First-principles data

Q: What does r2SCAN+rVV10 give for C$_{14}$H$_{9}$F$_{3}$N$_{3}$ in P$\bar{1}$, No. 2?
A: The magnetic moment per atom is 0.00 Bohr magnetons per atom.